gaseous TiF3Cl⁻, doublet, anion of: chlorotrifluorotitanium
functional: ωB97X-D3(BJ)
stockholder (Hirshfeld) charge on Ti: 0.42 e
lowest Hirshfeld partial charge on any F atom: -0.35 e
maximum Hirshfeld partial charge among the F atoms: -0.34 e
stockholder (Hirshfeld) charge on Cl: -0.38 e
Hirshfeld atomic spin population of titanium: 0.90
lowest Hirshfeld spin population (N_α − N_β) on one F atom: 0.02

gaseous Ti(OiPr)2⁺, doublet, cation of: diisopropoxotitanium
functional: ωB97X-D3(BJ)
stockholder (Hirshfeld) charge on Ti: 0.99 e
Hirshfeld charge on each isopropoxo ligand: 0.00 e
Hirshfeld atomic spin population of titanium: 1.01
Hirshfeld spin population on each isopropoxo ligand: 0.00

gaseous TiCp(OMe)3, name: (cyclopentadienyl)trimethoxotitanium
functional: ωB97X-D3(BJ)
stockholder (Hirshfeld) charge on Ti: 0.52 e
Hirshfeld partial charge on the cyclopentadienyl (Cp) ligand: 0.02 e
Hirshfeld charge of the least positive methoxo (OCH₃) ligand: -0.19 e
maximum methoxo ligand charge (Hirshfeld): -0.17 e

gaseous TiCl2(OEt)⁺, singlet, cation of: dichloro(ethoxo)titanium
functional: ωB97X-D3(BJ)
stockholder (Hirshfeld) charge on Ti: 0.86 e
q_Hirshfeld per Cl atom: -0.01 e
Hirshfeld charge of the OEt ligand: 0.15 e

gaseous TiOF2⁺, doublet, cation of: difluorooxotitanium
functional: ωB97X-D3(BJ)
stockholder (Hirshfeld) charge on Ti: 1.24 e
stockholder (Hirshfeld) charge on O: -0.02 e
q_Hirshfeld per F atom: -0.11 e
Hirshfeld atomic spin population of titanium: -0.01
Hirshfeld atomic spin population of oxygen: 0.97
Hirshfeld spin population on each F atom: 0.02

gaseous Ti(NH2)2⁺, doublet, cation of: diamidotitanium
functional: ωB97X-D3(BJ)
stockholder (Hirshfeld) charge on Ti: 1.02 e
q_Hirshfeld per amido ligand: -0.01 e
Hirshfeld atomic spin population of titanium: 1.02
net Hirshfeld spin per NH2 fragment: -0.01

gaseous TiCl(OMe)⁺, doublet, cation of: chloro(methoxo)titanium
functional: ωB97X-D3(BJ)
stockholder (Hirshfeld) charge on Ti: 1.03 e
stockholder (Hirshfeld) charge on Cl: -0.08 e
Hirshfeld partial charge on the methoxido ligand: 0.05 e
Hirshfeld atomic spin population of titanium: 1.02
Hirshfeld atomic spin population of chlorine: 0.01
Hirshfeld spin population of the methoxide ligand: -0.02

gaseous Ti(NEt2), name: (diethylamido)titanium
functional: ωB97X-D3(BJ)
remark: a ground state's spin is unsure
stockholder (Hirshfeld) charge on Ti: 0.15 e
Hirshfeld charge of the diethylamido group: -0.15 e
Hirshfeld atomic spin population of titanium: 2.87
Hirshfeld spin population on the NEt2 ligand: 0.13

gaseous TiCl4(NCMe), name: (acetonitrile)tetrachlorotitanium
functional: ωB97X-D3(BJ)
stockholder (Hirshfeld) charge on Ti: 0.39 e
q_Hirshfeld per Cl atom: -0.15 e
Hirshfeld charge on the acetonitrile ligand: 0.22 e

gaseous Ti(NH2)2(NMe2)2⁺, doublet, cation of: diamidobis(dimethylamido)titanium
functional: ωB97X-D3(BJ)
stockholder (Hirshfeld) charge on Ti: 0.60 e
q_Hirshfeld per amido ligand: -0.05 e
q_min (Hirshfeld, one NMe2 ligand): 0.12 e
highest net Hirshfeld charge of any dimethylamide ligand: 0.39 e
Hirshfeld atomic spin population of titanium: -0.06
net Hirshfeld spin per NH2 fragment: 0.02

gaseous TiCl2(NH2), name: amidodichlorotitanium
functional: ωB97X-D3(BJ)
stockholder (Hirshfeld) charge on Ti: 0.51 e
q_Hirshfeld per Cl atom: -0.21 e
total Hirshfeld charge of the coordinated NH2 group: -0.09 e
Hirshfeld atomic spin population of titanium: 1.00
Hirshfeld spin population on each Cl atom: 0.01
Hirshfeld spin population of the amido group: -0.01

gaseous TiCl3(OMe)⁻, doublet, anion of: trichloro(methoxo)titanium
functional: ωB97X-D3(BJ)
stockholder (Hirshfeld) charge on Ti: 0.32 e
lowest Hirshfeld partial charge on any Cl atom: -0.36 e
maximum Hirshfeld partial charge among the Cl atoms: -0.34 e
Hirshfeld partial charge on the methoxido ligand: -0.28 e
Hirshfeld atomic spin population of titanium: 0.90
lowest Hirshfeld spin population (N_α − N_β) on one Cl atom: 0.01

gaseous TiCpF3, name: (cyclopentadienyl)trifluorotitanium
functional: ωB97X-D3(BJ)
stockholder (Hirshfeld) charge on Ti: 0.59 e
Hirshfeld partial charge on the cyclopentadienyl (Cp) ligand: 0.14 e
q_Hirshfeld per F atom: -0.24 e

gaseous TiCp(OMe)2⁻, singlet, anion of: (cyclopentadienyl)dimethoxotitanium
functional: ωB97X-D3(BJ)
remark: a ground state's spin is unsure; more diffuse functions might bind the anion more; the ion is at best metastable
stockholder (Hirshfeld) charge on Ti: 0.18 e
Hirshfeld partial charge on the cyclopentadienyl (Cp) ligand: -0.43 e
Hirshfeld charge of the least positive methoxo (OCH₃) ligand: -0.38 e
maximum methoxo ligand charge (Hirshfeld): -0.37 e

gaseous TiHF3, name: trifluorohydridotitanium
functional: ωB97X-D3(BJ)
stockholder (Hirshfeld) charge on Ti: 0.75 e
stockholder (Hirshfeld) charge on H: -0.10 e
q_Hirshfeld per F atom: -0.22 e

gaseous TiF3(OH)⁻, doublet, anion of: trifluoro(hydroxo)titanium
functional: ωB97X-D3(BJ)
stockholder (Hirshfeld) charge on Ti: 0.44 e
q_Hirshfeld per F atom: -0.37 e
Hirshfeld charge on the hydroxyl group: -0.33 e
Hirshfeld atomic spin population of titanium: 0.90
Hirshfeld spin population on each F atom: 0.03
OH ligand Hirshfeld spin population: 0.03

gaseous TiF2, name: titanium difluoride
functional: ωB97X-D3(BJ)
stockholder (Hirshfeld) charge on Ti: 0.61 e
q_Hirshfeld per F atom: -0.30 e
Hirshfeld atomic spin population of titanium: 1.98
Hirshfeld spin population on each F atom: 0.01

gaseous Ti(CH2SiMe3)Cl3⁻, doublet, anion of: trichloro(trimethylsilylmethyl)titanium
functional: ωB97X-D3(BJ)
stockholder (Hirshfeld) charge on Ti: 0.30 e
Hirshfeld charge on the trimethylsilylmethyl ligand: -0.37 e
lowest Hirshfeld partial charge on any Cl atom: -0.33 e
maximum Hirshfeld partial charge among the Cl atoms: -0.30 e
Hirshfeld atomic spin population of titanium: 0.90
Hirshfeld spin population on the trimethylsilylmethyl ligand: 0.02

gaseous TiCp2, name: bis(cyclopentadienyl)titanium
functional: ωB97X-D3(BJ)
stockholder (Hirshfeld) charge on Ti: 0.22 e
partial charge per Cp ligand (Hirshfeld): -0.11 e
Hirshfeld atomic spin population of titanium: 1.70
Hirshfeld spin population on each cyclopentadienyl ligand: 0.15

gaseous TiCl(OEt)⁻, doublet, anion of: chloro(ethoxo)titanium
functional: ωB97X-D3(BJ)
stockholder (Hirshfeld) charge on Ti: -0.19 e
stockholder (Hirshfeld) charge on Cl: -0.41 e
Hirshfeld charge of the OEt ligand: -0.39 e
Hirshfeld atomic spin population of titanium: 1.02
Hirshfeld atomic spin population of chlorine: 0.00
ethoxy group spin population (Hirshfeld): -0.01

gaseous TiH(NHMe)3⁻, doublet, anion of: hydridotris(methylamido)titanium
functional: ωB97X-D3(BJ)
stockholder (Hirshfeld) charge on Ti: 0.28 e
Hirshfeld charge of the monatomic H ligand on the Ti center: -0.27 e
least positive Hirshfeld charge on one methylamido ligand: -0.34 e
most positive Hirshfeld charge on one methylamido ligand: -0.32 e
Hirshfeld atomic spin population of titanium: 0.91
Hirshfeld atomic spin population of the lone hydrogen atom on the central titanium: 0.01

gaseous TiCpBr2⁻, triplet, anion of: dibromo(cyclopentadienyl)titanium
functional: ωB97X-D3(BJ)
stockholder (Hirshfeld) charge on Ti: 0.14 e
Hirshfeld partial charge on the cyclopentadienyl (Cp) ligand: -0.32 e
q_Hirshfeld per Br atom: -0.41 e
Hirshfeld atomic spin population of titanium: 1.73
Cp spin population (Hirshfeld): 0.18
Hirshfeld spin population on each Br atom: 0.05

gaseous Ti(NH2)2(NMe2), name: diamido(dimethylamido)titanium
functional: ωB97X-D3(BJ)
stockholder (Hirshfeld) charge on Ti: 0.49 e
q_Hirshfeld per amido ligand: -0.19 e
Hirshfeld charge on the NMe2 ligand: -0.11 e
Hirshfeld atomic spin population of titanium: 0.99
net Hirshfeld spin per NH2 fragment: 0.00
sum of Hirshfeld atomic spin populations over the dimethylamido ligand: 0.00

gaseous TiHF⁺, doublet, cation of: fluorohydridotitanium
functional: ωB97X-D3(BJ)
stockholder (Hirshfeld) charge on Ti: 1.22 e
stockholder (Hirshfeld) charge on H: -0.08 e
stockholder (Hirshfeld) charge on F: -0.14 e
Hirshfeld atomic spin population of titanium: 1.02
Hirshfeld atomic spin population of hydrogen: -0.01
Hirshfeld atomic spin population of fluorine: -0.01